DFT results

Ca4N2Te in Cmcm by DFT-HSE06 → calculated band gap E_g 1.56 eV
CaMn(BO3)2 in R-3 by r2SCAN+U → magnetic moment 0.00 μ_B/atom
BiNiAtO6 in P-31c by r2SCAN+U → At 6p electron count per atom (filled states) 1.6, occupied At 6p band center relative to the valence band maximum -6.38 eV, O 2p electron count per atom (filled states) 4.9, occupied O 2p band center relative to the valence band maximum -3.14 eV
HfIrCu in Cmcm by DFT-r2SCAN → shear modulus μ 68.1 GPa, elastic modulus (E) 183 GPa, negative ratio of transverse to axial strain 0.34, D_calc 15 g/cm3, incompressibility K 196 GPa, universal elastic anisotropy index 0.15